Calculated properties

| Compound | Symmetry | Case | Theory | Remark | Result | measured |
|---|---|---|---|---|---|---|
| rhombohedral Cd₂PbGeO₆ | No. 146 | - | LAK | - | hole mass (harmonic mean over directions) 2.504 m_e | - |
| cubic Li₃NbS₄ | No. 215 | ε_biax = +0.75% in the (001) plane | PBEsol | doubtful | hole mass (harmonic mean over directions) 2.014 m_e | - |
| monoclinic Al₈P₇As | No. 8 | - | PBE | - | hole mass (harmonic mean over directions) 0.310 m_e | - |
| orthorhombic Ga₂AlNP₂ | No. 44 | - | PBE+D3(BJ) | - | hole mass (harmonic mean over directions) 0.228 m_e | - |
| monoclinic ScGaSi₂O₇ | No. 5 | - | mBJ | - | hole mass (harmonic mean over directions) 2.721 m_e | - |
| monoclinic RbAlPBr | No. 9 | +1.5% (100) biaxial strain, out-of-plane dimension fixed | r2SCAN | doubtful | hole mass (harmonic mean over directions) 2.344 m_e | - |
| tetragonal K₂NaCl₃ | No. 139 | ε_biax = -1% in the (001) plane | WC | - | hole mass (harmonic mean over directions) 1.856 m_e | - |
| orthorhombic Cs₂AgTaS₄ | No. 70 | +3% strain along the [100] axis, no transverse cell relaxation | AM05 | - | hole mass (harmonic mean over directions) 1.710 m_e; energy relative to the unstrained cell 4.886 meV/atom; uniaxial stress, positive in tension 1.515 GPa | - |
| rhombohedral CdZnTe₂ | No. 160 | ε_biax = +2% in the (0001) plane | PBE | - | hole mass (harmonic mean over directions) 0.568 m_e; energy relative to the unstrained cell 5.570 meV/atom; mean in-plane stress, positive in tension 1.347 GPa | - |
| monoclinic Cd₂ZnTe₃ | No. 8 | +1% strain along the [001] axis, no transverse cell relaxation | BLYP+D3 | - | hole mass (harmonic mean over directions) 0.139 m_e; energy relative to the unstrained cell 0.633 meV/atom; uniaxial stress, positive in tension 0.583 GPa | - |
| Mg3STe2 | I-4m2 | - | PBE | doubtful | hole mass (harmonic mean over directions) 0.469 m_e | - |
| tetragonal Sc₄InN₅ | No. 139 | - | mBJ | doubtful | hole mass (harmonic mean over directions) 0.429 m_e | - |
| rhombohedral Pb₃CdS₄ | No. 166 | ε_biax = +3% in the (0001) plane | LDA | doubtful: the gap is so narrow that the bands may be inverted | hole mass (harmonic mean over directions) 0.210 m_e | - |
| trigonal Se | No. 152 | ε_[112̄0] = +1%, uniaxial | LDA | doubtful: the gap is so narrow that the bands may be inverted | hole mass (harmonic mean over directions) 0.142 m_e | unstrained Se (trigonal, P3121): hole mass = 1.4 m_e (density-of-states) |
| Pb4SeTe3 | R3m | - | PBEsol | - | hole mass (harmonic mean over directions) 0.442 m_e | - |
| trigonal GeSiC₂ | No. 156 | - | revPBE | - | hole mass (harmonic mean over directions) 0.557 m_e | - |